DFT results

crystal & space group & system & method & remark & overall reaction energy per atom removed [eV] \\
\hline
(001) CuCl$_{2}$ surface & - & reaction Cu* + 2 Cl* + HCOOH(g) → Cu vacancy + CuCl(HCOO)(g) + HCl(g) at a top Cu atom (originally bonded to 4 Cl), cell area 1.67 nm² & rev-vdW-DF2//r2SCAN+rVV10 & r2SCAN+rVV10 missed its lab check on which materials etch; a lower magnetic state may exist; its electronic state is in doubt & 2.99 \\
(10-14) MgCl$_{2}$ surface & - & reaction Mg* + 2 Cl* + 2 Hhfac(g) → Mg vacancy + Mg(hfac)2(g) + 2 HCl(g) at a top Mg atom (originally bonded to 5 Cl), cell area 1.56 nm² & RPBE//r2SCAN+rVV10 & r2SCAN+rVV10 missed its lab check on which materials etch & 0.84 \\
fluorine-passivated β-Ga$_{2}$O$_{3}$(010) with 11.6 fluorine atoms per nm² & - & reaction Ga* + 3 F* + CH3SH(g) → Ga vacancy + GaF2(SCH3)(g) + HF(g) at a top Ga atom (originally bonded to 3 F and 2 O), cell area 1.37 nm² & ωB97M-V//r2SCAN+rVV10 & r2SCAN+rVV10 missed its lab check on which materials etch; the surface is metastable, as it has a lower form & 4.62 \\
a-HfO$_{2}$ with 6.7 F/nm² & - & reaction Hf* + 4 F* + 3 HI(g) → Hf vacancy + HfFI3(g) + 3 HF(g) at a top Hf atom (originally bonded to 5 F and 1 O), cell area 1.19 nm² & rev-vdW-DF2//r2SCAN+rVV10 & r2SCAN+rVV10 missed its lab check on which materials etch; one patch of a glass that a learned potential made; the surface is metastable, as it has a lower form & 4.49 \\
β-ZrF4(100) & - & reaction Zr* + 4 F* + HCl(g) → Zr vacancy + ZrF3Cl(g) + HF(g) at a top Zr atom (originally bonded to 6 F), 1.54 nm² cell & r2SCAN+rVV10 & this method missed its lab check on which materials etch & 3.64 \\
(10-14) NiCl$_{2}$ surface & - & reaction Ni* + 2 Cl* + TMEDA(g) → Ni vacancy + NiCl2(TMEDA)(g) (TMEDA = tetramethylethylenediamine) at a top Ni atom (originally bonded to 5 Cl), cell area 1.44 nm² & HSE06-D3(BJ)//r2SCAN+rVV10 & not checked against measurements & 0.93 \\
bare amorphous Al2O3 & - & reaction Al* + 3 HCl(g) + CO(g) → Al vacancy holding 3 H + AlCl3(CO)(g) at a top Al atom (originally bonded to 3 O), 1.11 nm² cell & rev-vdW-DF2//r2SCAN+rVV10 & not checked against measurements; one patch of a glass that a learned potential made & -2.45 \\
bulk ZrF4 & C2/c & etch reaction ZrF4(s) + 3 CH3OH(g) → ZrF(OCH3)3(g) + 3 HF(g) & ωB97M-V//r2SCAN+rVV10 & only r2SCAN+rVV10 has a lab check's verdict & 3.91 \\